1. clean (110) facet of rutile-structured SnO$_2$, reaction Sn(acnac)2* + Hacnac(g) → Sn(acnac)3* + H* (on O) (acnac = 4-iminopent-2-en-2-olate) at a top Sn atom (originally bonded to 5 O), in-plane supercell area: 1.29 nm2: HSE06-D3(BJ)//r2SCAN+rVV10 (remark: not checked against measurements; a state may be metastable; crowded by its periodic images; sensitive to the slab's thickness) ΔE$_{rxn}$ for the ligand-uptake step -1.60 eV
2. ScF$_3$(100) (6-fold coordinated site), reaction Sc(OCH3)* + F* + CH3OH(g) → Sc(OCH3)2* + HF(g) at a top Sc atom (originally bonded to 6 F), in-plane supercell area: 1.62 nm2: RPBE//r2SCAN+rVV10 (remark: not checked against measurements) ΔE$_{rxn}$ for the ligand-uptake step 0.76 eV
3. fluorinated MgO(111), with 13.1 F per nm², reaction Mg* + F* + CH4(g) → Mg(CH3)* + HF(g) at a top Mg atom (originally bonded to 3 O and 3 F), in-plane supercell area: 1.22 nm2: ωB97M-V//r2SCAN+rVV10 (remark: not checked against measurements) ΔE$_{rxn}$ for the ligand-uptake step 3.09 eV
4. GaN(0001) with 3 Cl per 4 outermost Ga atoms, reaction Ga* + Cl* + iPrOH(g) → Ga(OiPr)* + HCl(g) at a top Ga atom (originally bonded to 3 N and 2 Cl), in-plane supercell area: 1.05 nm2: RPBE//r2SCAN+rVV10 (remark: not checked against measurements; the polar slab has an unscreened field) ΔE$_{rxn}$ for the ligand-uptake step 1.14 eV
5. bare m-ZrO$_2$($\bar{1}$11) surface, reaction Zr(dmae)* + Hdmae(g) → Zr(dmae)2* + H* (on O) (dmae = 2-dimethylaminoethoxide) at a top Zr atom (originally bonded to 6 O), in-plane supercell area: 1.33 nm2: rev-vdW-DF2//r2SCAN+rVV10 (remark: not checked against measurements; a state may be metastable; crowded by its periodic images) ΔE$_{rxn}$ for the ligand-uptake step -1.43 eV
6. GaF$_3$(01$\bar{1}$2) (6-fold coordinated site), reaction Ga(HCOO)* + F* + HCOOH(g) → Ga(HCOO)2* + HF(g) at a top Ga atom (originally bonded to 6 F), in-plane supercell area: 2.01 nm2: r2SCAN+rVV10 (remark: not checked against measurements; a state may be metastable) ΔE$_{rxn}$ for the ligand-uptake step -0.45 eV
7. LaCl3(10-10), reaction La* + Cl* + iPrOH(g) → La(OiPr)* + HCl(g) at a top La atom (originally bonded to 8 Cl), 1.96 nm² cell: ωB97M-V//r2SCAN+rVV10 (remark: not checked against measurements) ΔE$_{rxn}$ for the ligand-uptake step 0.34 eV
8. LaF3(0001), reaction La(OH)* + F* + H2O(g) → La(OH)2* + HF(g) at a top La atom (originally bonded to 9 F), 1.33 nm² cell: RPBE//r2SCAN+rVV10 (remark: not checked against measurements) ΔE$_{rxn}$ for the ligand-uptake step 0.67 eV
9. SnF$_4$(001) surface, reaction Sn(OH)2* + F* + H2O(g) → Sn(OH)3* + HF(g) at a top Sn atom (originally bonded to 6 F), in-plane supercell area: 1.65 nm2: ωB97M-V//r2SCAN+rVV10 (remark: not checked against measurements) ΔE$_{rxn}$ for the ligand-uptake step -0.01 eV
10. CuBr(110) surface, reaction Cu(CO)* + CO(g) → Cu(CO)2* at a top Cu atom (originally bonded to 3 Br), in-plane supercell area: 1.78 nm2: rev-vdW-DF2//r2SCAN+rVV10 (remark: not checked against measurements; a state may be metastable; the whole slab distorted, so it may not be the real surface) ΔE$_{rxn}$ for the ligand-uptake step -0.72 eV
11. fivefold-coordinated site on the α-AlF$_3$ (01$\bar{1}$2) surface, reaction Al(CF3COO)* + F* + CF3COOH(g) → Al(CF3COO)2* + HF(g) at a top Al atom (originally bonded to 5 F), in-plane supercell area: 1.92 nm2: rev-vdW-DF2//r2SCAN+rVV10 (remark: not checked against measurements; a state may be metastable) ΔE$_{rxn}$ for the ligand-uptake step 0.38 eV
12. fluorinated β-phase Ga$_2$O$_3$(010) with 11.6 F per square nanometre, reaction Ga(THF)* + THF(g) → Ga(THF)2* at a top Ga atom (originally bonded to 3 F and 2 O), in-plane supercell area: 1.37 nm2: RPBE//r2SCAN+rVV10 (remark: not checked against measurements; a state may be metastable; the surface is metastable, as it has a lower form) ΔE$_{rxn}$ for the ligand-uptake step 0.40 eV
13. NiF$_2$(110) surface, reaction Ni(NMe2)* + F* + Ga(NMe2)3(g) → Ni(NMe2)2* + GaF(NMe2)2(g) at a top Ni atom (originally bonded to 5 F), in-plane supercell area: 1.20 nm2: RPBE//r2SCAN+rVV10 (remark: not checked against measurements; its electronic state is in doubt) ΔE$_{rxn}$ for the ligand-uptake step 0.39 eV
14. AlN(0001) with 3 F per 4 outermost Al atoms, reaction Al* + F* + Zn(C2H5)2(g) → Al(C2H5)* + ZnF(C2H5)(g) at a top Al atom (originally bonded to 3 N and 3 F), in-plane supercell area: 1.33 nm2: RPBE//r2SCAN+rVV10 (remark: not checked against measurements; the polar slab has an unscreened field) ΔE$_{rxn}$ for the ligand-uptake step 0.92 eV
15. β-ZrF$_4$(100) + 1 ZrF$_4$ unit, reaction Zr* + en(g) → Zr(en)* (en = ethylenediamine) at the added Zr atom (originally bonded to 6 F), in-plane supercell area: 1.54 nm2: rev-vdW-DF2//r2SCAN+rVV10 (remark: not checked against measurements) ΔE$_{rxn}$ for the ligand-uptake step -2.88 eV
16. YF$_3$(010) with one added YF$_3$ unit, reaction YCl* + F* + HCl(g) → YCl2* + HF(g) at the added Y atom (originally bonded to 6 F), in-plane supercell area: 1.66 nm2: ωB97M-V//r2SCAN+rVV10 (remark: not checked against measurements) ΔE$_{rxn}$ for the ligand-uptake step 0.31 eV